tetragonal In9Ga2Bi (P4/mmm, tetragonal)
functional: DFT-r2SCAN
number of electrons in occupied 5s states per In atom: 1.3
DOS-weighted average of E − EF over occupied In 5s states: -4.45 eV
number of electrons in occupied 5p states per In atom: 1.7
DOS-weighted average of E − EF over occupied In 5p states: -3.76 eV
number of electrons in occupied 4s states per Ga atom: 1.4
DOS-weighted average of E − EF over occupied Ga 4s states: -4.90 eV

monoclinic Sr2Tc2Ge2N (C2/m, monoclinic)
functional: DFT-r2SCAN
number of electrons in occupied 2p states per N atom: 4.1
DOS-weighted average of E − EF over occupied N 2p states: -5.05 eV

Na2AgPaS4 (P2/m)
functional: DFT-r2SCAN
number of electrons in occupied 4d states per Ag atom: 9.8
barycentre of the filled part of the Ag 4d band referenced to the valence band edge Ev: -3.11 eV
number of electrons in occupied 6d states per Pa atom: 2.7
number of electrons in occupied 5f states per Pa atom: 1.7
barycentre of the filled part of the Pa 5f band referenced to the valence band edge Ev: -1.93 eV
number of electrons in occupied 3p states per S atom: 4.7

K2InGa3I6 (C2/m)
functional: r2SCAN+rVV10
number of electrons in occupied 3p states per K atom: 6.0
barycentre of the filled part of the K 3p band referenced to the valence band edge Ev: -13.89 eV
number of electrons in occupied 5s states per In atom: 1.9
barycentre of the filled part of the In 5s band referenced to the valence band edge Ev: -3.06 eV
number of electrons in occupied 5p states per In atom: 1.0
number of electrons in occupied 4s states per Ga atom: 2.0

Ra4CaS5 (R-3m)
functional: r2SCAN+rVV10
number of electrons in occupied 3p states per S atom: 5.5
barycentre of the filled part of the S 3p band referenced to the valence band edge Ev: -0.82 eV

Ba2Zn3Sb2O2 (I4/mmm)
functional: DFT-r2SCAN
number of electrons in occupied 5p states per Sb atom: 4.6
DOS-weighted average of E − EF over occupied Sb 5p states: -2.64 eV
number of electrons in occupied 2p states per O atom: 5.3
DOS-weighted average of E − EF over occupied O 2p states: -3.41 eV

monoclinic C16H14Cu2I2N4S2 (P2_1/c, monoclinic)
functional: r2SCAN+rVV10
number of electrons in occupied 3d states per Cu atom: 9.8
barycentre of the filled part of the Cu 3d band referenced to the valence band edge Ev: -1.31 eV
number of electrons in occupied 2p states per C atom: 2.6
barycentre of the filled part of the C 2p band referenced to the valence band edge Ev: -6.19 eV
number of electrons in occupied 2p states per N atom: 3.3
barycentre of the filled part of the N 2p band referenced to the valence band edge Ev: -5.35 eV

C12H15ClO3 (P-1)
functional: r2SCAN+rVV10
number of electrons in occupied 2p states per C atom: 2.8
barycentre of the filled part of the C 2p band referenced to the valence band edge Ev: -4.91 eV
number of electrons in occupied 1s states per H atom: 0.7
barycentre of the filled part of the H 1s band referenced to the valence band edge Ev: -5.28 eV
number of electrons in occupied 2p states per O atom: 4.5
barycentre of the filled part of the O 2p band referenced to the valence band edge Ev: -4.21 eV